Calculated properties

| formula | symmetry | system | functional | remark | result |
|---|---|---|---|---|---|
| Hf3Ge2 | P4/mbm, no. 127 | Mg_Ge center, 1 of 12 replaced | HISS | - | electronic density of states near the Fermi level (within about 0.4 eV) 0.479 states/eV per atom |
| In5N2As2Sb | R3m, no. 160 | (11-20) facet, t_film = 6.0 Å | DFT-HSE06 | - | calculated band gap 0.62 eV |
| Mn2ZnC | R3m | (11-20) surface, 4.2 Å film | MACE-MPA-0 (machine-learned potential) | - | γ_surf 2.04 J m-2 |
| SnInZn8Cu10 | I4/mmm, no. 139 | - | TM | doubtful: it includes the strain energy of another functional's geometry | Cu5Zn4In–Cu5Zn4Sn mixing energy (P4/mmm endmembers as reference) -1.604 meV per atom |
| Hf4Co7Ge6 | Im-3m | V substituting for Co (6-fold site), 1 in 14 | MS0 | doubtful: it includes the strain energy of another functional's geometry | energy of substitution 0.28 eV |
| TaIr3Al2 | P4/mmm | neutral Ta vacancy, 24-atom cell, from the pure elements | MS-B86bl | doubtful: it includes the strain energy of another functional's geometry | defect formation enthalpy ΔHf 3.96 eV |
| PdRhSrP2 | I-4m2, no. 119 | (100) facet, t_film = 6.2 Å | DFT-r2SCAN | - | E_vac − EF 3.67 eV |
| AlIn2Sb3 | Cm, no. 8 | (010) facet, t_film = 5.8 Å | DFT-PBEsol | - | E_vac − EF 4.32 eV |
| AgFe2S3 | P2_1/c, no. 14 | (010) facet, t_film = 9.2 Å | DFT-PBEsol | doubtful | γ_surf 0.44 J m-2 |
| Sc3In5 | Cmmm | neutral In vacancy (site 2 of 3), 32-atom cell | vdW-DF3-opt2 | - | electronic density of states near the Fermi level (within about 0.4 eV) 0.701 states/eV per atom |
| Sc4SbTe3 | Cmmm, no. 65 | Sn_Sb center, 1 of 4 replaced | DFT-HSE06 | doubtful: it includes the strain energy of another functional's geometry | energy of substitution 0.61 eV |
| ordered ZrS0.5Se1.5 | - | P_Se center (site 3 of 3) in a sheet, 1 of 18 replaced | SOGGA | doubtful | E_vac − EF 5.96 eV |